Computed values

Task: estimate the DFT (r2SCAN) result for the cesium rubidium osmium oxide CsRbOsO4 (space group I-4).
Answer: heat of formation -1.46 eV atom⁻¹